r2SCAN predicts that the TiV₅ (100) surface [Cmmm] (10.8 Å thick) has an E_surf of 2.47 J/m2.
PBEsol gives V₂Ru [P3̄m1] a formation energy from the elements of -0.23 eV/atom.
SOGGA predicts that a (001)-oriented film of Ag₄SnSe₅ (≈8 Å thick, Sn → Ti substitution at the outermost Sn sites) has a WF of 5.61 eV.
PBEsol gives Sc3BiS6 [P21/m] a bulk elastic modulus of 80 GPa.
PET-OMat-S (machine-learned potential) predicts that Ti₄Fe₅Ga [P4/mmm] has a cell volume per atom of 12.7 Å^3/atom.
PBEsol predicts that the Al₅NP₃As (100) surface [Imm2] (3.8 Å thick) has an electron affinity χ of 4.12 eV.
PBEsol gives TaMo [I4/mmm] a cell volume per atom of 16.3 Å^3/atom.
HSE06 predicts that the Sc₃SeS₂ (001) surface [Immm] (22.2 Å thick) (remark: doubtful: it includes the strain energy of another functional's geometry) has an E_surf of 1.24 J/m2.
r2SCAN gives the Ti₂TaSb (110) surface [P4/mmm] (7.3 Å thick) a mean NN distance of 2.785 angstrom, a slab thickness between the outermost nuclei of 5.654 angstrom and a minimum distance between any two atoms of 2.729 angstrom.
r2SCAN gives a neutral Ir-on-Si antisite in TiIrSi [Pnma] (24-atom cell) a density of states within about 0.4 eV of the Fermi energy of 0.577 states/eV per atom.
rVV10 predicts that an isolated sheet of Ni₅GeS₂ [I4/mmm] (1 ML) has a WF of 5.25 eV.
r²SCAN+D3(BJ) gives a neutral vacancy on the S sublattice (VS) (site 3 of 6) in HfZrPtS₆ [P3m1] (periodic cell with 36 atoms) an average outward displacement of the defect's nearest neighbors of 0.056 angstrom and a greatest distance moved by any host atom of 0.057 angstrom.